DFT results

Task: estimate the HSE06 hybrid DFT result for a Hf atom (bonded to 6 O at 2.10 to 2.57 Å; 1.9 Å from the defect's centre; 3.8 Å into the amorphous HfO2 from the interface) at an O vacancy (charge -2; spin moment 2 μB; 5.1 Å into the amorphous HfO2 from the interface) in a stack of amorphous HfO₂ on an amorphous Al₂O₃ substrate (remark: one small model of the interface; includes a wider rearrangement of the stack).
Answer: q_IAO(Hf) in the ground state 1.11 e

Task: estimate the HSE06 hybrid DFT result for a Hf atom (bonded to 6 O at 2.00 to 2.64 Å and 1 F at 2.12 Å; bonded to the added F; 0.7 Å into the orthorhombic Hf0.5Zr0.5O2 from the interface) at an O vacancy with added F (charge 0; spin moment 1 μB; 0.7 Å into the orthorhombic Hf0.5Zr0.5O2 from the interface) in a stack of orthorhombic Hf0.5Zr0.5O2(100) on amorphous SiO2 (remark: one small model of the interface; the alloy is an ordered stand-in).
Answer: q_IAO(Hf) in the ground state 1.68 e